Relaxed structures from a DFT study of the reaction WF6 → WF5* + F* (dissociative adsorption) on bare TiN(100)

They can include metastable forms and reference structures, such as a clean host or a free molecule. Learned potentials proposed many of the starting structures, and made any amorphous part.

A slab (F6N52Ti52W, net moment 1 μB), relaxed in r2SCAN+rVV10 with the first 52 atoms held:
111
Lattice="10.77 0 0 0 10.77 0 0 0 22.5" pbc="T T F"
N 0 0 6
Ti 2.071 0.414 6
N 4.142 0.828 6
Ti 6.213 1.243 6
N 8.285 1.657 6
Ti 10.356 2.071 6
N 1.657 2.485 6
Ti 3.728 2.9 6
N 5.799 3.314 6
Ti 7.87 3.728 6
N 9.941 4.142 6
Ti 1.243 4.557 6
N 3.314 4.971 6
Ti 5.385 5.385 6
N 7.456 5.799 6
Ti 9.527 6.213 6
N 0.828 6.628 6
Ti 2.9 7.042 6
N 4.971 7.456 6
Ti 7.042 7.87 6
N 9.113 8.285 6
Ti 0.414 8.699 6
N 2.485 9.113 6
Ti 4.557 9.527 6
N 6.628 9.941 6
Ti 8.699 10.356 6
Ti 0 0 8.112
N 2.071 0.414 8.112
Ti 4.142 0.828 8.112
N 6.213 1.243 8.112
Ti 8.285 1.657 8.112
N 10.356 2.071 8.112
Ti 1.657 2.485 8.112
N 3.728 2.9 8.112
Ti 5.799 3.314 8.112
N 7.87 3.728 8.112
Ti 9.941 4.142 8.112
N 1.243 4.557 8.112
Ti 3.314 4.971 8.112
N 5.385 5.385 8.112
Ti 7.456 5.799 8.112
N 9.527 6.213 8.112
Ti 0.828 6.628 8.112
N 2.9 7.042 8.112
Ti 4.971 7.456 8.112
N 7.042 7.87 8.112
Ti 9.113 8.285 8.112
N 0.414 8.699 8.112
Ti 2.485 9.113 8.112
N 4.557 9.527 8.112
Ti 6.628 9.941 8.112
N 8.699 10.356 8.112
Ti 2.046 0.427 10.22
N 4.142 0.83 10.242
Ti 6.237 1.252 10.224
Ti 3.709 2.899 10.224
N 5.801 3.315 10.243
Ti 7.891 3.743 10.226
Ti 1.222 4.533 10.218
N 3.316 4.97 10.241
Ti 5.421 5.393 10.212
Ti 9.501 6.192 10.221
N 0.823 6.625 10.245
Ti 2.905 7.035 10.222
N 4.971 7.456 10.234
Ti 7.045 7.847 10.215
N 9.113 8.285 10.242
Ti 0.412 8.715 10.226
N 2.484 9.115 10.238
Ti 4.553 9.526 10.222
N 6.632 9.938 10.241
Ti 8.711 10.374 10.22
N 8.282 1.663 10.259
N 1.656 2.484 10.255
N 9.942 4.143 10.256
N 7.458 5.797 10.267
N 10.768 10.767 10.255
Ti 10.351 2.066 10.39
Ti 4.156 0.819 12.23
Ti 5.789 3.324 12.231
Ti 3.309 4.984 12.227
Ti 0.849 6.644 12.228
Ti 4.971 7.456 12.23
Ti 9.1 8.265 12.231
Ti 2.502 9.108 12.231
Ti 6.617 9.939 12.227
N 2.092 0.4 12.338
N 7.853 3.736 12.321
N 1.257 4.577 12.336
N 5.373 5.386 12.339
N 9.528 6.233 12.342
N 7.034 7.88 12.337
N 8.684 10.335 12.338
N 6.195 1.236 12.364
Ti 8.219 1.635 12.369
N 10.356 2.072 12.387
Ti 1.731 2.495 12.363
N 3.746 2.907 12.363
Ti 9.925 4.219 12.362
N 2.904 7.041 12.382
N 0.42 8.679 12.363
N 4.558 9.523 12.381
Ti 0.009 10.697 12.366
Ti 7.434 5.803 12.563
F 10.747 0.066 14.432
F 8.368 1.664 14.429
W 10.358 2.058 14.396
F 1.576 2.464 14.426
F 9.986 4.046 14.417
F 7.407 5.831 14.353
F 10.365 2.055 16.275

A slab (F6N52Ti52W), relaxed in r2SCAN+rVV10 with the first 52 atoms held:
111
Lattice="10.77 0 0 0 10.77 0 0 0 22.5" pbc="T T F"
N 0 0 6
Ti 2.071 0.414 6
N 4.142 0.828 6
Ti 6.214 1.243 6
N 8.285 1.657 6
Ti 10.356 2.071 6
N 1.657 2.485 6
Ti 3.728 2.9 6
N 5.799 3.314 6
Ti 7.87 3.728 6
N 9.942 4.142 6
Ti 1.243 4.557 6
N 3.314 4.971 6
Ti 5.385 5.385 6
N 7.456 5.799 6
Ti 9.527 6.214 6
N 0.828 6.628 6
Ti 2.9 7.042 6
N 4.971 7.456 6
Ti 7.042 7.87 6
N 9.113 8.285 6
Ti 0.414 8.699 6
N 2.485 9.113 6
Ti 4.557 9.527 6
N 6.628 9.942 6
Ti 8.699 10.356 6
Ti 0 0 8.112
N 2.071 0.414 8.112
Ti 4.142 0.828 8.112
N 6.214 1.243 8.112
Ti 8.285 1.657 8.112
N 10.356 2.071 8.112
Ti 1.657 2.485 8.112
N 3.728 2.9 8.112
Ti 5.799 3.314 8.112
N 7.87 3.728 8.112
Ti 9.942 4.142 8.112
N 1.243 4.557 8.112
Ti 3.314 4.971 8.112
N 5.385 5.385 8.112
Ti 7.456 5.799 8.112
N 9.527 6.214 8.112
Ti 0.828 6.628 8.112
N 2.9 7.042 8.112
Ti 4.971 7.456 8.112
N 7.042 7.87 8.112
Ti 9.113 8.285 8.112
N 0.414 8.699 8.112
Ti 2.485 9.113 8.112
N 4.557 9.527 8.112
Ti 6.628 9.942 8.112
N 8.699 10.356 8.112
N 0 0.001 10.236
Ti 2.066 0.419 10.223
N 4.148 0.829 10.246
Ti 6.242 1.256 10.213
Ti 10.322 2.065 10.215
N 1.652 2.486 10.24
Ti 3.746 2.921 10.223
Ti 7.853 3.714 10.231
N 9.935 4.141 10.242
Ti 1.247 4.558 10.217
Ti 9.499 6.206 10.222
N 0.826 6.628 10.244
Ti 2.925 7.029 10.22
Ti 7.031 7.855 10.214
N 9.111 8.29 10.243
Ti 0.422 8.699 10.225
N 2.489 9.11 10.239
Ti 4.562 9.51 10.227
N 6.63 9.94 10.241
Ti 8.695 10.379 10.22
N 8.285 1.658 10.267
N 5.8 3.31 10.256
N 3.311 4.97 10.256
Ti 5.403 5.404 10.343
N 7.458 5.796 10.261
N 4.974 7.459 10.257
Ti 0.003 0.001 12.232
Ti 4.115 0.827 12.23
Ti 1.658 2.472 12.227
Ti 9.941 4.143 12.23
Ti 0.821 6.641 12.232
Ti 9.13 8.281 12.226
Ti 2.488 9.117 12.232
Ti 6.628 9.96 12.229
N 6.21 1.234 12.342
N 10.365 2.073 12.344
N 3.713 2.879 12.348
Ti 5.826 3.243 12.349
N 7.891 3.72 12.317
Ti 3.236 4.961 12.347
N 5.356 5.347 12.301
N 2.88 7.058 12.334
N 7.067 7.906 12.319
N 4.553 9.556 12.35
N 8.707 10.349 12.338
N 2.071 0.414 12.385
N 1.233 4.557 12.367
Ti 7.437 5.828 12.426
N 9.555 6.224 12.35
Ti 5 7.454 12.414
N 0.415 8.699 12.383
Ti 8.316 1.647 12.567
W 5.507 5.553 14.325
F 8.324 1.627 14.357
F 5.807 3.567 14.39
F 3.543 5.088 14.389
F 7.473 5.88 14.491
F 5.04 7.492 14.485
F 5.495 5.545 16.223

A slab (F6N52Ti52W, net moment 1 μB), relaxed in r2SCAN+rVV10 with the first 52 atoms held:
111
Lattice="10.77 0 0 0 10.77 0 0 0 22.5" pbc="T T F"
N 0 0 6
Ti 2.071 0.414 6
N 4.142 0.828 6
Ti 6.214 1.243 6
N 8.285 1.657 6
Ti 10.356 2.071 6
N 1.657 2.485 6
Ti 3.728 2.9 6
N 5.799 3.314 6
Ti 7.87 3.728 6
N 9.942 4.142 6
Ti 1.243 4.557 6
N 3.314 4.971 6
Ti 5.385 5.385 6
N 7.456 5.799 6
Ti 9.527 6.214 6
N 0.828 6.628 6
Ti 2.9 7.042 6
N 4.971 7.456 6
Ti 7.042 7.87 6
N 9.113 8.285 6
Ti 0.414 8.699 6
N 2.485 9.113 6
Ti 4.557 9.527 6
N 6.628 9.942 6
Ti 8.699 10.356 6
Ti 0 0 8.112
N 2.071 0.414 8.112
Ti 4.142 0.828 8.112
N 6.214 1.243 8.112
Ti 8.285 1.657 8.112
N 10.356 2.071 8.112
Ti 1.657 2.485 8.112
N 3.728 2.9 8.112
Ti 5.799 3.314 8.112
N 7.87 3.728 8.112
Ti 9.942 4.142 8.112
N 1.243 4.557 8.112
Ti 3.314 4.971 8.112
N 5.385 5.385 8.112
Ti 7.456 5.799 8.112
N 9.527 6.214 8.112
Ti 0.828 6.628 8.112
N 2.9 7.042 8.112
Ti 4.971 7.456 8.112
N 7.042 7.87 8.112
Ti 9.113 8.285 8.112
N 0.414 8.699 8.112
Ti 2.485 9.113 8.112
N 4.557 9.527 8.112
Ti 6.628 9.942 8.112
N 8.699 10.356 8.112
N -0.001 0 10.234
Ti 2.065 0.421 10.222
N 4.148 0.831 10.245
Ti 6.24 1.264 10.22
Ti 10.32 2.064 10.212
N 1.655 2.486 10.241
Ti 3.749 2.924 10.218
Ti 7.85 3.713 10.226
N 9.94 4.141 10.243
Ti 1.261 4.558 10.223
Ti 9.504 6.205 10.223
N 0.828 6.626 10.241
Ti 2.925 7.029 10.219
Ti 7.03 7.853 10.22
N 9.109 8.288 10.241
Ti 0.418 8.7 10.222
N 2.486 9.111 10.238
Ti 4.559 9.51 10.226
N 6.628 9.941 10.242
Ti 8.696 10.379 10.215
N 8.283 1.659 10.267
N 5.799 3.313 10.256
N 3.314 4.972 10.254
N 7.458 5.793 10.259
N 4.973 7.459 10.254
Ti 5.387 5.389 10.388
Ti -0.001 0.001 12.23
Ti 4.122 0.812 12.228
Ti 1.661 2.473 12.227
Ti 9.952 4.132 12.231
Ti 0.815 6.637 12.23
Ti 9.124 8.288 12.227
Ti 2.469 9.118 12.231
Ti 6.64 9.961 12.231
N 6.213 1.224 12.342
N 10.368 2.07 12.339
N 3.714 2.879 12.336
N 7.888 3.72 12.321
N 2.879 7.056 12.337
N 7.057 7.891 12.338
N 8.706 10.347 12.336
N 2.067 0.415 12.382
Ti 5.815 3.236 12.362
N 1.225 4.55 12.363
Ti 3.241 4.961 12.364
N 5.385 5.384 12.385
Ti 7.524 5.822 12.369
N 9.546 6.22 12.364
Ti 4.963 7.526 12.368
N 0.412 8.703 12.381
N 4.55 9.548 12.362
Ti 8.307 1.653 12.563
F 8.334 1.624 14.353
F 5.755 3.417 14.414
F 3.388 4.999 14.426
W 5.376 5.406 14.395
F 7.368 5.794 14.427
F 4.987 7.398 14.434
F 5.369 5.406 16.274
